Computed values

We ran DFT-PBE on K₂Sn₂AsSb (space group P3m1) (-1% uniaxial strain along [1-100]) and found that its mean strain normal to the load axis is 0.279 %.

We ran DFT-PBEsol on L10 NiFe (space group P4/mmm) (+1.6% uniaxial strain along [001]) and found that its mean strain normal to the load axis is -0.560 %.

We ran DFT-PBEsol on FeSb₂ (space group I4/mcm) (-0.5% uniaxial strain along [001]) and found that its mean strain normal to the load axis is 0.134 %.

When β-Ge₃N₄ (+3% uniaxial strain along [0001]) is calculated with DFT-PBEsol, the mean strain normal to the load axis is -0.658 %.

We ran DFT-PBE on YSc₂In₂N₅ (space group R3m) (-0.75% uniaxial strain along [1-100]) and found that its mean strain normal to the load axis is 0.183 %.

When Ge₂As₂Te₅ (space group P3̄m1) (+2% uniaxial strain along [11-20]) is calculated with rev-vdW-DF2, the mean strain normal to the load axis is -0.638 %.

We ran DFT-PBE on AuCuSn₂ (space group P3̄m1) (+1.5% uniaxial strain along [1-100]) and found that its mean strain normal to the load axis is -0.596 %.

We ran DFT-r2SCAN on NbMoPt₆ (space group P6̄m2) (+2% uniaxial strain along [0001]) and found that its mean strain normal to the load axis is -0.536 %.

We ran DFT-r2SCAN on Zr3TiZn8 (space group R3m) (+2.25% uniaxial strain along [0001]) and found that its mean strain normal to the load axis is -0.605 %.

When CdHgSSe (space group P3m1) (-0.8% uniaxial strain along [0001]) is calculated with DFT-PBEsol, the mean strain normal to the load axis is 0.257 %.

When Li3Fe3TeO8 (space group R-3m) (-0.8% uniaxial strain along [0001]) is calculated with DFT-PBEsol, the mean strain normal to the load axis is 0.100 %.

We ran DFT-PBE on GaAlP2 (space group R3m) (-1.5% uniaxial strain along [1-100]) and found that its mean strain normal to the load axis is 0.354 %.